formula & system & method & remark & standard reduction potential vs. SHE [V] \\
\hline
aqueous half-reaction [SnF2(H2O)4]²⁺ + 2 e⁻ ⇌ [SnF2(H2O)] + 3 H2O & - & ωB97M-V/SMD//B3LYP-D4 with 12 explicit outer waters & the method's mean absolute error on like measurements is 0.19 V & 0.12 \\
aqueous half-reaction [Fe(C2H3O2)(H2O)5]²⁺ + e⁻ ⇌ [Fe(C2H3O2)(H2O)5]⁺ & ligand, in any protonation state: acetate & PBE0-D3(BJ)/SMD//B3LYP-D4 with no outer waters and a literature proton hydration energy & the same calculation in ωB97M-V/SMD missed its lab check; the method's mean absolute error on like measurements is 0.38 V & 1.14 \\
the aqueous half-reaction [RuF3(OH)2(H2O)]⁻ + H⁺ + e⁻ ⇌ [RuF3(OH)(H2O)2]⁻ & - & r2SCAN-D4/SMD//B3LYP-D4 with 12 explicit outer waters & the method's mean absolute error on like measurements is 0.30 V & 0.22 \\
aqueous half-reaction [MoCl(OH)3(H2O)2] + e⁻ ⇌ [MoCl(OH)3(H2O)2]⁻ & - & PBE0-D3(BJ)/SMD//B3LYP-D4 with 12 explicit outer waters & the method's mean absolute error on like measurements is 0.19 V & -0.40 \\
aqueous [Pd(OH)$_{3}$(H$_{2}$O)$_{3}$]⁺/[Pd(OH)$_{3}$(H$_{2}$O)]⁻ redox couple (2 e⁻, 2 H$_{2}$O released on reduction) & - & ωB97M-V/C-PCM//B3LYP-D4 with no outer waters and a literature proton hydration energy & the same calculation in ωB97M-V/SMD missed its lab check & 1.33 \\
aqueous [Ru(SO$_{4}$)(H$_{2}$O)$_{5}$]⁺/[Ru(SO$_{4}$)(H$_{2}$O)$_{5}$] redox couple & ligand, in any protonation state: sulfate & r2SCAN-D4/SMD//B3LYP-D4 with no outer waters and a literature proton hydration energy & the same calculation in ωB97M-V/SMD missed its lab check; the method's mean absolute error on like measurements is 0.26 V; a structure keeps a stray imaginary mode & -0.10 \\
the aqueous half-reaction [AsO3(OH)]²⁻ + 2 H⁺ + 2 e⁻ ⇌ [AsO2(OH)]²⁻ + H2O & - & PBE0-D3(BJ)/SMD//B3LYP-D4 with 12 explicit outer waters & the method's mean absolute error on like measurements is 0.19 V & 0.12 \\
the aqueous half-reaction [VOF4(OH)]²⁻ + H⁺ + e⁻ ⇌ [VOF4(H2O)]²⁻ & - & PBE0-D3(BJ)/SMD//B3LYP-D4 with 12 explicit outer waters & the method's mean absolute error on like measurements is 0.19 V & 1.43 \\
aqueous half-reaction [RuO2(OH)(H2O)2]⁺ + H2O + 2 e⁻ ⇌ [Ru(OH)5(H2O)]⁻ & - & ωB97M-V/SMD//B3LYP-D4 with no outer waters and a literature proton hydration energy & this method missed its lab check; the method's mean absolute error on like measurements is 0.49 V; a closed shell was kept, though an open one is lower & 1.25 \\
aqueous half-reaction [CrO3F2]²⁻ + H2O + 3 H⁺ + 3 e⁻ ⇌ [CrF2(OH)3(H2O)]²⁻ & - & ωB97M-V/SMD//B3LYP-D4 with no outer waters & this method missed its lab check; the method's mean absolute error on like measurements is 0.49 V & 1.43 \\
aqueous half-reaction [Au(OH)2(H2O)2]⁺ + 2 H⁺ + 2 e⁻ ⇌ [Au(H2O)2]⁺ + 2 H2O & - & ωB97M-V/C-PCM//B3LYP-D4 with no outer waters & the same calculation in ωB97M-V/SMD missed its lab check & 1.55 \\
the aqueous half-reaction [VO3Cl]²⁻ + H2O + H⁺ + e⁻ ⇌ [VOCl(OH)3]²⁻ & - & PBE0-D3(BJ)/SMD//B3LYP-D4 with no outer waters & the same calculation in ωB97M-V/SMD missed its lab check; the method's mean absolute error on like measurements is 0.38 V & 0.42 \\
aqueous half-reaction [Ru(C6H5N3)(H2O)5]³⁺ + e⁻ ⇌ [Ru(C6H5N3)(H2O)5]²⁺ & ligand, in any protonation state: benzotriazole & ωB97M-V/C-PCM//B3LYP-D4 with no outer waters and a literature proton hydration energy & the same calculation in ωB97M-V/SMD missed its lab check & 1.65 \\
aqueous half-reaction [Co(H3SiO4)(H2O)5]²⁺ + e⁻ ⇌ [Co(H3SiO4)(H2O)5]⁺ & ligand, in any protonation state: silicate & LC-ωPBE-D3(BJ)/SMD//B3LYP-D4 with no outer waters and a literature proton hydration energy & the same calculation in ωB97M-V/SMD missed its lab check; the method's mean absolute error on like measurements is 0.44 V & 2.07 \\
the aqueous half-reaction [Co(HO2)(H2O)5]²⁺ + e⁻ ⇌ [Co(HO2)(H2O)5]⁺ & ligand, in any protonation state: peroxide & PBE0-D3(BJ)/SMD//B3LYP-D4 with no outer waters and a literature proton hydration energy & the same calculation in ωB97M-V/SMD missed its lab check; the method's mean absolute error on like measurements is 0.38 V; a ligand is largely a radical, so the oxidation state is only formal & 0.92 \\
aqueous half-reaction [MoOF2(OH)3]²⁻ + H⁺ + e⁻ ⇌ [MoF2(OH)4]²⁻ & - & r2SCAN-D4/SMD//B3LYP-D4 with 12 explicit outer waters & the method's mean absolute error on like measurements is 0.30 V & -0.62 \\
aqueous half-reaction [WO(OH)4(H2O)]⁻ + H⁺ + e⁻ ⇌ [W(OH)5(H2O)]⁻ & - & r2SCAN-D4/SMD//B3LYP-D4 with 12 explicit outer waters & the method's mean absolute error on like measurements is 0.30 V & -1.18 \\
aqueous half-reaction [PtCl3(OH)3]²⁻ + 2 H⁺ + 2 e⁻ ⇌ [PtCl3(OH)]²⁻ + 2 H2O & - & LC-ωPBE-D3(BJ)/SMD//B3LYP-D4 with no outer waters & the same calculation in ωB97M-V/SMD missed its lab check; the method's mean absolute error on like measurements is 0.44 V & 1.15 \\
aqueous half-reaction [Fe(H2O)6]³⁺ + e⁻ ⇌ [Fe(H2O)6]²⁺ & - & r2SCAN-D4/SMD//B3LYP-D4 with 12 explicit outer waters & the method's mean absolute error on like measurements is 0.30 V & 0.36 \\
aqueous half-reaction [Fe(CN)4(H2O)2]⁻ + e⁻ ⇌ [Fe(CN)4(H2O)2]²⁻ & ligand, in any protonation state: cyanide & LC-ωPBE-D3(BJ)/SMD//B3LYP-D4 with no outer waters and a literature proton hydration energy & the same calculation in ωB97M-V/SMD missed its lab check; the method's mean absolute error on like measurements is 0.44 V; a species may have a lower form & 0.23 \\
aqueous [AuCl(OH)(H$_{2}$O)$_{2}$]⁺/[AuCl(OH)]⁻ redox couple (2 e⁻, 2 H$_{2}$O released on reduction) & - & ωB97M-V/SMD//B3LYP-D4 with 12 explicit outer waters plus a DLPNO-CCSD(T) correction found without them & the method's mean absolute error on like measurements is 0.09 V & 1.11 \\
aqueous half-reaction [Ru(OH)(H2O)5]²⁺ + H⁺ + e⁻ ⇌ [Ru(H2O)6]²⁺ & - & PBE0-D3(BJ)/SMD//B3LYP-D4 with 12 explicit outer waters & the method's mean absolute error on like measurements is 0.19 V; a structure keeps a stray imaginary mode & 0.06 \\
aqueous half-reaction [Ru(NH3)3(H2O)3]³⁺ + e⁻ ⇌ [Ru(NH3)3(H2O)3]²⁺ & - & LC-ωPBE-D3(BJ)/SMD//B3LYP-D4 with no outer waters and a literature proton hydration energy & the same calculation in ωB97M-V/SMD missed its lab check; the method's mean absolute error on like measurements is 0.44 V & 0.42 \\
aqueous half-reaction [MoCl(OH)3(H2O)2] + H⁺ + e⁻ ⇌ [MoCl(OH)2(H2O)3] & - & ωB97M-V/SMD//B3LYP-D4 with no outer waters & this method missed its lab check; the method's mean absolute error on like measurements is 0.49 V & -0.26 \\